First-principles data

HSE06 gives AgGe3SbTe5 (space group R3m) a calculated direct gap Eg^dir of 0.92 eV.
HSE06 predicts that Bi2MgTe4 (space group R-3m) has a calculated direct gap Eg^dir of 1.02 eV.